First-principles data

Task: estimate the r²SCAN molecular dynamics result for one impact of a neutral 15 eV Ar atom on pristine TiN(100) (perpendicular impact aimed 0.1 Å from the highest Ti atom, trajectory 0.10 Å from an Ti 0.2 Å deep and 0.10 Å from an N 2.2 Å deep, slab temperature 0 K, depth increasing into the slab from zero at the host's highest atom, negative above it) (remark: one trajectory, not a mean).
Answer: depth of the impinging particle after 59.7 fs of simulation time -1.72 angstrom, depth of the impinging particle after 79.3 fs of simulation time -2.37 angstrom, depth of the impinging particle after 99 fs of simulation time -3.06 angstrom, depth of the impinging particle after 115.8 fs of simulation time -3.67 angstrom, depth of the impinging particle after 132.6 fs of simulation time -4.27 angstrom and depth of the impinging particle after 152.3 fs of simulation time -4.96 angstrom

Q: What does r²SCAN molecular dynamics give for one impact of a neutral 50 eV Ar atom on pristine W(110) (target at 0 K, bombarded at normal incidence, line of incidence 1.57 and 1.69 Å from two W atoms in the top surface plane, depth zero at the highest host atom, negative on the vacuum side) (remark: one trajectory, not a mean)?
A: The depth of the impinging particle after 28.2 fs of simulation time is -0.11 angstrom, the depth of the impinging particle after 34.9 fs of simulation time is 0.51 angstrom, the depth of the impinging particle after 39.4 fs of simulation time is 0.79 angstrom, the depth of the impinging particle after 49.1 fs of simulation time is 0.44 angstrom, the depth of the impinging particle after 67.7 fs of simulation time is -0.82 angstrom and the depth of the impinging particle after 92.3 fs of simulation time is -2.76 angstrom.

Task: estimate the r²SCAN molecular dynamics result for one impact of a neutral 75 eV Ar atom on pristine Mo(110) (normally incident on a substrate at 0 K, aimed 0.1 Å off the center of the widest hollow among the outermost atoms, along a line 1.56 and 1.72 Å from two top-layer molybdenum atoms, depths from the outermost substrate atom, negative on the vacuum side) (remark: one trajectory, not a mean).
Answer: depth of the impinging particle after 305.7 fs of simulation time -5.28 angstrom

Q: What does r²SCAN molecular dynamics give for one impact of a neutral 25 eV Ar atom on Si(100)-(2×1), with one H on each dimer atom, after adding 2.5 HCl per nm² (normal incidence, impact parameters 0.89 Å to H (0.8 Å deep) and 0.40 Å to Si (2.1 Å deep), slab at 0 K, depth measured from the topmost host atom, positive inward) (remark: one trajectory, not a mean)?
A: The depth of the impinging particle after 1.2 fs of simulation time is -2.11 angstrom, the depth of the impinging particle after 7.1 fs of simulation time is -1.46 angstrom, the depth of the impinging particle after 13.1 fs of simulation time is -0.81 angstrom, the depth of the impinging particle after 19 fs of simulation time is -0.18 angstrom, the depth of the impinging particle after 25.6 fs of simulation time is 0.46 angstrom and the depth of the impinging particle after 31.2 fs of simulation time is 0.91 angstrom.